Calculated properties

| Formula | Space group | Case | Functional | Result |
|---|---|---|---|---|
| bixbyite In$_2$O$_3$ | Ia$\bar{3}$, #206 | substitutional Au on the In site (Au$_{In}$) (site 1 of 2), substituted fraction x = 1/16 | optB88-vdW | net spin moment of the cell 1.945 μB; largest spin moment on one atom 0.802 μB |
| monoclinic SrCu$_{12}$ | C2/m, #12 | neutral interstitial Cu (Cu$_{i}$), 26-atom host supercell | DFT (PBEsol) | largest shift of a host atom 1.377 Å |
| In3SnBi | C2/m | - | DFT (PBEsol) | lowest optical phonon at the zone centre (negative if imaginary) 16.03 cm⁻¹ |
| YPd3Au4 | Immm | (100) surface, 9.9 Å film | r²SCAN+SOC | density of states within about 0.2 eV of the Fermi level 0.358 states/eV per atom |
| tetragonal Ag$_5$Cu$_4$ | I4/mmm, #139 | - | DFT (PBEsol) | volume 14.3 Å³/atom |
| rhombohedral InCrO$_3$ | R$\bar{3}$, #148 | (10$\bar{1}$1)-oriented surface, thickness t = 8.6 Å | DFT (PBEsol) | surface energy 1.10 J/m2 |
| tetragonal NiPdCu$_4$Zn$_6$ | I4/mmm, #139 | - | hybrid DFT (HSE06) | density of states within about 0.4 eV of the Fermi level 0.263 states/eV per atom |
| monoclinic V$_6$Cr$_5$Al | C2/m, #12 | - | DFT (LDA) | density of states within about 0.4 eV of the Fermi level 0.919 states/eV per atom |